Computed values

When a surface W atom (bonded to 10 W, and to 3 O of the adsorbate; 0.1 Å below the adsorbate-free surface's top heavy atom) beside intact adsorbed RuO4 on adsorbate-free W(110) (adsorbed at a surface density of 0.88 × 10¹⁴ per cm²) is calculated with RPBE ΔSCF on r2SCAN+rVV10 geometries (remark: its lab check passed, but had no case like this; partly dissociated, with a bond stretched by over 18%; at best metastable, as a reacted form is lower), the BE(W 4f7/2) relative to the Fermi edge with single-line experimental calibration is 31.68 eV and the W 4f7/2 binding energy shift relative to the substrate peak is 0.28 eV.